Simulation summary

When Al5In2 (C2/m) (under biaxial strain of +0.5% in the (100) plane) is calculated with DFT-LDA, the first-shell Al bond distance (max.) is 3.223 angstrom and the (100) out-of-plane strain is -0.475 %.

We ran DFT (PBE) on AlCu2Pt (C2/m) (+2% [100] uniaxial strain) and found that its first-shell Al bond distance (max.) is 2.914 angstrom and its average strain perpendicular to the loading direction is -0.743 %.

When Al6Cu3IrRu4 (Amm2) is calculated with DFT (r2SCAN), the first-shell Al bond distance (max.) is 3.214 angstrom.

We ran DFT (PBEsol) on ordered In0.25Ga0.5Al0.25P (Amm2) (under biaxial strain of -3% in the (100) plane) and found that its first-shell Al bond distance (max.) is 2.392 angstrom and its (100) out-of-plane strain is 2.139 %.